Within one-shot HSE06 on r²SCAN+rVV10 orbitals and geometries, an isolated slab with 6 metal-atom layers built from bulk P42/nmc ZrO2 in the (101) orientation (hkl for a, b, c = 3.6, 3.6, 5.2 Å, (1×2) lateral supercell, no adsorbates, 1 Si_Zr in each 91 Å² surface cell, dopants mid-film) (remark: not checked against measurements; the k-mesh can miss a band edge) is found to have an ionisation potential averaged over the two faces of 7.97 eV, an electron affinity referenced to the mean vacuum level of the two surfaces of 2.33 eV and a computed Eg (counting any surface states) of 5.64 eV.
Within rev-vdW-DF2, Si2Cl6* on Ni/Si-terminated NiSi(111) bearing 1.9 pre-adsorbed N,N′-dimethylacetamidinate (Me-amd) ligands per nm² (1.54 nm² cell, Me-amd: N,N'-dimethylacetamidinate) (remark: the search may have missed a lower arrangement of the layer) is found to have an adsorbate net charge from Bader charge analysis of -0.06 e, a Δφ on adsorption of 0.23 eV and a maximum harmonic vibrational wavenumber of the adsorbate of 591 1/cm.
Within PBEsol ΔSCF on r²SCAN+rVV10 geometries, a C atom (bonded to H, O and C, and to 2 W of the surface) of intact adsorbed butanal on pristine tungsten (110) substrate (0.88 nm⁻² coverage) (remark: not checked against measurements) is found to have a core-level C 1s binding-energy shift (relative to C bonded to H, O and C in gaseous butanal, after adding the adsorbate-free surface's work function) of -2.79 eV.
Within HSE06, substitutional F at the O site in amorphous InGaZnO4 (O site, originally CN = 3 with r(O–Ga) = 1.84, 1.88 Å and r(O–Zn) = 2.03 Å) (remark: a learned potential made the glass; not checked against measurements; one site in one model; one of its charges may have a lower form; includes a lasting rearrangement of the glass; in a larger cell the conduction band may take its electrons) is found to have a trap depth Ec − Et (+/−) of -1.23 eV.
Within HSE06 on r²SCAN geometries, an O atom (bonded to 2 Ga and 1 Zn; 3.70 Å from the defect) at an O vacancy holding one H (charge -1; as H on metal; the missing O was bonded to 2 Ga and 1 Zn; nearest metals Ga at 1.7 Å, Ga at 2.0 Å, Zn at 2.2 Å, Ga at 3.6 Å and Ga at 3.6 Å) in amorphous gallium-zinc oxide (1:1 Ga:Zn) (remark: such values missed their lab check; a learned potential made the glass; metals trap two of the electrons) is found to have a C_Q(¹⁷O) of 5.91 MHz.
Within ωB97X-D3(BJ), the homogeneous gas-phase protolytic reaction between AlH(CH3)(OH) and H2O producing AlH(OH)2 and CH4 is found to have a length of the new aluminum–oxygen bond in the first reaction product of 1.70 angstrom, a Mayer's bond order for the new aluminum-oxygen bond in the first-listed product of 1.20, a Hirshfeld charge of Al in the first product of 0.64 e, a distance between the newly bonded H and C atoms in the second product of 1.10 angstrom and a Mayer bond order of the new H-C bond in the second product of 1.00.
Within PBE0-D3(BJ)//ωB97X-D3(BJ), the gas-phase ligand exchange TaH3Cp2 + AlCl3 → TaH2Cp2Cl + AlHCl2 (remark: not checked against measurements; the saddle lies below the separated products) is found to have an enthalpy barrier at 298 K with respect to the free reactants on the singlet potential energy surface of -4.0 kJ/mol.
Within RPBE+D4, Sn substituting for Al at the coincidence interface of Al-terminated θ-CuAl2(001) with two sheets of graphene (1 solute atom/1.08 nm², supercell matching 3:20 surface cells, rotation θ = 15°, ε(graphene) = 3.5%, -0.4%) (remark: the same calculation in r2SCAN missed its lab check; an idealized interface, with no sites tried inside the graphene; its dispersion energy is unsure; its electronic state is unsure) is found to have a change in Griffith work of interfacial separation per solute atom (Rice-Wang, negative if embrittling), solute on the CuAl2 fracture surface of -0.03 eV.
Within RPBE//rev-vdW-DF2, the loss of one H atom from adsorbed CH3CHNHCH3 to the Co/Si-terminated CoSi2(110) surface, leaving CH3CNHCH3* and H* is found to have a forward barrier Ea,fwd, referenced to the adsorbed reactant of 1.25 eV.
SiCl4* on Si-terminated NiSi2(111) precovered by CH2CHCH2* at 5.2 nm⁻² (surface cell area 1.15 nm²) was studied in rev-vdW-DF2 (remark: this method missed its lab check on clean surfaces; the surface itself rearranges; the layer has a lower arrangement that the search missed; the search may have missed a lower arrangement of the layer), where its E_ads (negative if bound) equals -0.46 eV and its change in adsorbate binding energy from the clean surface (positive = weakened, negative = strengthened) equals -0.06 eV.
layered hexagonal phase of GaN with a gadolinium cation fraction of 33.3%, constrained to stay flat (lattice-matched in plane to wurtzite (0001), biaxially strained by +2%, one SQS supercell (Ga32Gd16N48)) was studied in HSE06 on r²SCAN+rVV10 geometries (remark: not checked against measurements), where its energy above the wurtzite film equals 288.6 meV per formula unit.
Within r²SCAN, an O atom (bonded to 5 In at 2.12 to 2.62 Å) in amorphous In-Zn oxide (In:Zn = 5:1) (defect-free, quenched sample 4) (remark: such values missed their lab check; a learned potential made the glass) is found to have a C_Q(¹⁷O) of 3.72 MHz and an EFG asymmetry parameter η of 0.65.
Within HSE06 ΔSCF, an O atom (bonded to 3 Hf at 2.00 to 2.77 Å and 1 Zn at 2.07 Å; 2.3 Å from the defect's centre; 3.6 Å into the amorphous HfO2 from the interface) at an O vacancy (charge 0; 3.1 Å into the amorphous HfO2 from the interface) in a stack of amorphous InGaZn4O7 capped with amorphous HfO2 (remark: atoms' shifts narrowly missed their lab check; one small model of the interface; includes a wider rearrangement of the stack) is found to have an O 1s core-level shift with respect to the mean binding energy in the interior of a-HfO2 without the defect of -0.43 eV.
The complex formed by a substitutional nitrogen impurity at the oxygen site and a gallium vacancy defect in β-Ga2O3 [C2/m] (with the Ga site 4-coordinated by O (⟨d⟩ = 1.84 Å) and the O site 3-coordinated by Ga (⟨d⟩ = 1.91 Å), net spin moment 1 μ_B at q = +3, 0 μ_B at q = +2, q = +2 metastable) was studied in DD-r²SCAN (remark: one charge is never the lowest (negative U); the same atoms are lower as another defect; it has rearranged away from the named sites), where its offset ΔQ of the potential energy curve minima for charge states +3 and +2 equals 2.76 amu^½ Å and its maximum ionic displacement between the +3 and +2 charge states equals 0.19 angstrom.
the surface reaction SiHCl3* → SiCl3* + H* on silicon-terminated TaSi2(10-12) precovered with 7.9 CH3/nm² (surface cell area 1.53 nm²) was studied in optB88-vdW//rev-vdW-DF2 (remark: the same calculation in rev-vdW-DF2 missed its lab check on clean surfaces' barriers; the layer has a lower arrangement that the search missed; the surface itself rearranges; the barrier may be too low, as DFT didn't follow the whole path), where its transition-state energy relative to the gas-phase reactant equals 0.60 eV.
An O atom (bonded to 2 Si at 1.60 to 1.76 Å with an angle of 116°; 2.9 Å from the defect's centre; 0.4 Å into the amorphous SiO2 from the interface at the C face (000-1) of 4H-SiC) at a Si vacancy (charge -1; spin moment 1 μB; 1.4 Å into the 4H-SiC from the interface at the C face (000-1) of 4H-SiC) in a stack of SiO2 on the polar faces of 4H-SiC was studied in r²SCAN ΔSCF on HSE06 geometries (remark: atoms' shifts narrowly missed their lab check; one small model of the interface; the mean of any spin-split line; atoms move off their sites), where its O 1s BE shift vs. the same atom without the defect equals -1.88 eV.
Within HSE06 on r²SCAN geometries, InGaZnO4:P (R3m, 11.1% substitution on the Zn site, [P] = 1.4×10²¹ cm⁻³) (ordered uncharged dopants of point symmetry m, crystal with separate gallium and zinc layers, r2SCAN-optimized lattice of the undoped material, spin-orbit effects ignored) (remark: this method missed its lab check; the host is distorted throughout the cell; another form is close in energy, and other methods may prefer it) is found to have an increase in the optical gap ΔEg,opt (undoped host, rigid bands, equal electron density) of 1.341 eV, an optical effective mass of the undoped host in the rigid-band approximation at the same electron concentration of 0.455 m0 and an unscreened plasma energy Ep for an equal density of conduction electrons in the frozen band structure of the undoped crystal of 2.03 eV.
gaseous Ni(OH)(dmamp) (name: (1-dimethylamino-2-methyl-2-propoxo)(hydroxo)nickel) was studied in ωB97M-V without VV10//ωB97X-D3(BJ), where its dipole moment equals 2.73 D.
Within r²SCAN+rVV10 + transition-state theory with a kT/h prefactor, an N dangling bond (backed by three Ga) near the interface of SiO2 on the polar faces of GaN (0.8 Å into the GaN from interface 2, the N face, (000-1), of GaN against SiO2, total charge 0, reaction: N-H + H′2 → N-H′ + HH′) (remark: one path at one site in one model; not checked against measurements) is found to have a log10 of the ZPE-corrected forward rate constant in s⁻¹ at 125 °C of -13.3, a log10 of the ZPE-corrected forward rate constant in s⁻¹ at 400 °C of -2.4, a zero-point-corrected log10 of the reverse reaction rate in s⁻¹ at 125 °C of -13.3 and a zero-point-corrected log10 of the reverse reaction rate in s⁻¹ at 400 °C of -2.3.
A free-standing 0.71 nm thick (111) film of Ag [Fm-3m] (3 atomic layers, with 6.9 Cl atoms/nm² adsorbed in an ordered layer on the top face) was studied in PBEsol on rescaled r²SCAN geometries (remark: not checked against measurements; the adsorbed atoms are so close that they probably repel and overlap), where its chlorine adsorption energy ΔE_ads per adatom (referenced to ½ Cl2, negative if favorable, without zero-point correction) equals -1.08 eV.
Within GGA-PBEsol, the band of the bend of OH bonded to Si (mixed with the Si-O stretch of OH bonded to Si; one mode per cell) at the reacting site before the step O-Hf(C5H5)(NMe2)(OH)* + H2O → O-Hf(C5H5)(OH)2* + HNMe2 (earlier: HfCp(NMe2)3 binds at O-H and loses NMe2 as HNMe2, then H2O replaces the grafted group's NMe2 with OH, releasing HNMe2) on Q³ α-cristobalite SiO2(101) surface (4.9 SiOH nm⁻²) (cell area 1.6 nm²) (remark: not checked against measurements) is found to have a surface-normal component of the infrared intensity per cell of 74 km/mol.
A substitutional vanadium impurity at the aluminum site in corundum (Al2O3) (N↑ − N↓ equivalent to 2 μB at q = 0 and 3 μB at q = -1) was studied in DD-r²SCAN, where its trap level Et − Ev (0/−) equals 5.91 eV and its trap depth Ec − Et (0/−) equals 4.24 eV.
Within HSE06 ΔSCF on r²SCAN+rVV10 geometries, a Si atom (in Cl5Si2; bonded to 2 Cl and Si, and to F of the surface) of reacted Si2Cl6 (split into Cl5FSi2 (with F from the slab, on Hf) and Cl (on Hf)) on amorphous HfO2 with 6.7 F per nm² (coverage 0.84 per nm²) (remark: not checked against measurements; one small patch, and a learned potential made the glass; the surface is metastable, as it has a lower form; other products may be lower) is found to have a Si 2p3/2 core-electron binding energy shift (ΔCEBE) relative to Si bound to 3 Cl and Si in an isolated Si2Cl6 molecule of 0.22 eV.
An O atom (bonded to 2 In and 2 Ga; 3.35 Å from the defect) at an O vacancy holding one H (charge -1; as H on metal; the missing O was bonded to 2 In and 2 Ga; nearest metals Ga at 2.3 Å, In at 2.3 Å, Ga at 2.5 Å, In at 2.7 Å and Ga at 2.8 Å) in amorphous In-Ga oxide (In:Ga = 1:1) was studied in r²SCAN (remark: not checked against measurements; a learned potential made the glass; it may ionize in a larger cell; metals trap two of the electrons, and in HSE06 such forms are almost never as stable as charge +1; without the cell's charged background, about 0.2 eV higher per unit of positive charge; with the core hole its sign may differ), where its O 1s binding energy shift in the initial-state approximation, relative to the O mean in the pristine film equals 0.54 eV and its O 1s BE shift (initial state only, same atom, defective minus pristine) equals 0.09 eV.
gaseous Mg(EtCp)F (name: (ethylcyclopentadienyl)fluoromagnesium) was studied in ωB97M-V//ωB97X-D3(BJ), where its Mg 3s component of the MO hosting the attached electron after geometry relaxation of the anion equals 65 %, its weight of the relaxed anion's excess-electron orbital outside the span of the occupied free-atom shells equals 28 % and its RMS radius of the excess-electron orbital in the relaxed anion equals 2.7 angstrom.
The band of the antisymmetric W-C stretch of C bonded to O and W (one mode per cell) at the reacting site before the step W(CO)5* → W(CO)4* + CO* (earlier: W(CO)6 dissociates at its bond to CO) on pristine Ru(0001) slab (cell area 1.0 nm²) was studied in r²SCAN+rVV10 (remark: such values missed their lab check in r2SCAN+rVV10), where its band position (harmonic approximation) equals 420 1/cm.
A C atom (bonded to H and 2 C, and to Mo of the surface; C-C 1.43 to 1.45 Å, C-surface Mo 2.53 Å; one of 3 alike) of intact adsorbed benzaldehyde on pristine molybdenum (110) substrate (0.89 nm⁻² coverage) was studied in r²SCAN ΔSCF on r²SCAN+rVV10 geometries (remark: not checked against measurements), where its core-level C 1s binding-energy shift (relative to C bonded to H and 2 C in gaseous benzaldehyde, a mean over 3 such atoms, after adding the adsorbate-free surface's work function) equals -1.47 eV, its initial-state part of the C 1s shift (relative to C bonded to H and 2 C in gaseous benzaldehyde, a mean over 3 such atoms, after adding the adsorbate-free surface's work function) equals 1.34 eV and its final-state (screening) part of the C 1s shift (relative to C bonded to H and 2 C in gaseous benzaldehyde, a mean over 3 such atoms, after adding the adsorbate-free surface's work function) equals -2.81 eV.
Within r²SCAN, an In atom (bonded to 5 O; 2.45 Å from the defect) at an O vacancy holding one H (charge -1; as H on metal; the missing O was bonded to 3 In and 1 Zn; nearest metals In at 2.2 Å, In at 2.2 Å, Zn at 2.3 Å, In at 2.3 Å and In at 3.1 Å) in amorphous indium-zinc oxide (1:2 In:Zn) (remark: not checked against measurements; a learned potential made the glass; it may ionize in a larger cell; metals trap two of the electrons, and in HSE06 such forms are almost never as stable as charge +1; without the cell's charged background, about 0.2 eV higher per unit of positive charge; with the core hole its sign may differ) is found to have an In 1s binding energy shift in the initial-state approximation, relative to the In mean in the pristine film of 0.07 eV and an In 1s BE shift (initial state only, same atom, defective minus pristine) of 0.07 eV.
the amorphous phase of Ti30Si45O25 (melt-and-quench method) was studied in GGA-PBEsol (remark: its elements have begun to separate, so it may depend on the cell's size; a learned potential made the glass), where its mass density ρ equals 3.66 g/cm^3.
Within r²SCAN on HSE06 geometries, the complex formed by a substitutional beryllium impurity at the aluminum site and a substitutional calcium impurity at the aluminum site in AlN (charge -1, spin 1/2, about C1 symmetry, nucleus: Ca with 5 N at 2.18 to 2.92 Å, part of the defect, 2.21 Å from the atom with the most spin) is found to have a ⁴³Ca quadrupolar coupling constant CQ of -2.19 MHz and a Voronoi spin population of the atom of 0.051 electrons.
An O atom (bonded to 2 In and 2 Zn; 3.28 Å from the defect) at an O vacancy (charge 0; the missing O was bonded to 2 In and 2 Zn; nearest metals Zn at 1.7 Å, In at 1.9 Å, In at 2.3 Å, Zn at 2.3 Å and Zn at 2.9 Å) in amorphous indium-zinc oxide (1:5 In:Zn) was studied in LAK on r²SCAN geometries (remark: such values missed their lab check; a learned potential made the glass; it may ionize in a larger cell), where its C_Q(¹⁷O) equals -2.61 MHz.
A Zn atom (bonded to 4 O; to 5 O without the defect; 2.47 Å from the defect) at an O vacancy (charge +2; the missing O was bonded to 2 In and 2 Zn; nearest metals In at 2.4 Å, In at 2.5 Å, Zn at 2.5 Å, Zn at 2.9 Å and Zn at 2.9 Å) in amorphous indium-zinc oxide (1:3 In:Zn) was studied in LAK on r²SCAN geometries (remark: such values missed their lab check; a learned potential made the glass; the sign means little, as η is near 1), where its ⁶⁷Zn quadrupole coupling C_Q (eQV_zz/h) equals 12.3 MHz.